Calculated properties

WRuGe2 (Fm-3m) by HSE06 (remark: doubtful: it includes the strain energy of another functional's geometry) → E_f 0.2 eV/atom
MgO₂Zn (Cmmm) by r2SCAN → cell length a 4.233 Å, b lattice parameter 12.74 Å, cell length c 4.232 Å
MgPbSSe (P-6m2), P substituting for S (next to 6 Mg), 1 in 8 by r2SCAN → ΔE_sub 2.8 eV
CaMgYZn (F-43m), (110) surface, 5.2 Å film by r2SCAN → theoretical E_gap 0.0 eV